First-principles data

- rhombohedral SrCaRh₃Zn (space group R3m): r²SCAN crystallographic density Dx 7.567 g/cm^3, mean NN distance 2.769 angstrom, average nearest-neighbor distance around Sr (CN = 16) 3.193 angstrom, average nearest-neighbor distance around Ca (CN = 16) 3.192 angstrom
- cubic Ba₂MgSeO₆ (space group Fm-3m): HSE crystallographic density Dx 6.281 g/cm^3, mean NN distance 2.048 angstrom, cell parameter a 7.943 angstrom, mean bond length between the Mg site and its 6 nearest neighbours 2.158 angstrom
- K2PdBr4 (space group I4/mmm): HSE crystallographic density Dx 3.374 g/cm^3, mean NN distance 2.734 angstrom, cell parameter a 7.530 angstrom, c 8.754 angstrom, average nearest-neighbor distance around K (CN = 8) 3.453 angstrom; vs experiment: K2PdBr4 (P4/mmm): density 3.559 g/cm³
- hexagonal Ta₂WReP₄ (space group P-6m2): r²SCAN crystallographic density Dx 11.89 g/cm^3, mean NN distance 2.463 angstrom, cell parameter a 3.273 angstrom, c 12.88 angstrom, mean bond length between the Re site and its 6 nearest neighbours 2.435 angstrom